DFT-PBEsol run on orthorhombic Fe2PtNi (110) surface (#47), film thickness 4.2 Å finished: electron work function = 5.0 eV
DFT-PBE run on rhombohedral In2CS (11-20) surface (#160), film thickness 3.8 Å finished: γ_surf = 0.6 J/m²